{"formula": "Na7Cd5", "sg": "C2/m", "case": "(112) surface", "xc": "r²SCAN+rVV10", "E_vac − EF [eV]": 2.73}
{"formula": "tetragonal Sr2CuGa7", "sg": "P-4m2, #115", "case": "(112) face", "xc": "r2SCAN meta-GGA", "E_vac − EF [eV]": 3.76}
{"formula": "orthorhombic Ho3Pd3Ga8", "sg": "Immm, #71", "case": "(001) face", "xc": "r2SCAN meta-GGA", "E_vac − EF [eV]": 3.91}
{"formula": "hexagonal YGa3", "sg": "P63/mmc, #194", "case": "(20-21) face", "xc": "r2SCAN meta-GGA", "E_vac − EF [eV]": 4.05}
{"formula": "tetragonal Nb5Te4", "sg": "I4/m, #87", "case": "(210) face", "xc": "r2SCAN meta-GGA", "E_vac − EF [eV]": 4.08}
{"formula": "orthorhombic Sc2Si3", "sg": "Fdd2, #43", "case": "(120) face", "xc": "r2SCAN meta-GGA", "E_vac − EF [eV]": 4.10}
{"formula": "cubic Ti6AuIn", "sg": "Pm-3, #200", "case": "(321) face", "xc": "DFT (PBEsol)", "E_vac − EF [eV]": 3.78}
{"formula": "CaBe2Ge2-type SrPd2Sb2", "case": "(103) face", "xc": "r2SCAN meta-GGA", "E_vac − EF [eV]": 3.93}